Formula; Space group; Case; Method; Result
K2HF; P4/mmm; biaxially strained by +3% in the (110) plane, cell otherwise fixed; DFT-PBEsol; "lowest zone-centre optic mode frequency (negative when imaginary) 85.82 cm^-1; mean clamped-ion dielectric constant 2.365; directionally averaged long-wavelength refractive index 1.538"
La2Ag4LiMg; P4/mmm; -; PET-MAD-S 1.6 (machine-learned potential); lowest zone-centre optic mode frequency (negative when imaginary) -47.01 cm^-1
cubic Laves phase SrPt2; -; -; DFT-r2SCAN; lowest zone-centre optic mode frequency (negative when imaginary) 84.72 cm^-1
coloradoite (HgTe); -; uniaxially strained by +1.6% along [110], zero transverse strain; MACE-MPA-0 (machine-learned potential); lowest zone-centre optic mode frequency (negative when imaginary) 91.38 cm^-1
Ga3PAsSb; Imm2; -; DFT-PBEsol; lowest zone-centre optic mode frequency (negative when imaginary) 56.73 cm^-1
elpasolite-type Cs2AgInF6; -; -; MACE-MPA-0 (machine-learned potential); lowest zone-centre optic mode frequency (negative when imaginary) 47.61 cm^-1
ordered Sn0.5Ge0.5Se0.5Te0.5; Pmm2; biaxially strained by +1.5% in the (001) plane, cell otherwise fixed; DFT-PBEsol; lowest zone-centre optic mode frequency (negative when imaginary) 14.96 cm^-1
In2BPSb2; P3m1; -; DFT-PBE; lowest zone-centre optic mode frequency (negative when imaginary) 33.18 cm^-1
ordered InP0.5As0.5; P-4m2; (001) biaxial strain, ε = +2.4%; PBE+D3; lowest zone-centre optic mode frequency (negative when imaginary) 57.20 cm^-1
CuPt-ordered GaP0.5As0.5; -; -; DFT-PBEsol; lowest zone-centre optic mode frequency (negative when imaginary) 65.77 cm^-1
Sn3PbO4; -; sheet; DFT-PBEsol; lowest zone-centre optic mode frequency (negative when imaginary) 53.15 cm^-1
PtNi3In4; R3; -; MACE-MPA-0 (machine-learned potential); lowest zone-centre optic mode frequency (negative when imaginary) 52.46 cm^-1
SnZnO2; P4mm; -; optB88-vdW; lowest zone-centre optic mode frequency (negative when imaginary) 161.1 cm^-1
ordered Hf0.5Ti0.5B2; P6/mmm; uniaxial strain ε = +3.6% along [0001]; DFT-PBEsol; lowest zone-centre optic mode frequency (negative when imaginary) 213.0 cm^-1
PtSe2; -; 2D slab; SevenNet-0 (machine-learned potential); lowest zone-centre optic mode frequency (negative when imaginary) 112.8 cm^-1
alpha-quartz SiO2; -; -; revPBE; lowest zone-centre optic mode frequency (negative when imaginary) 109.2 cm^-1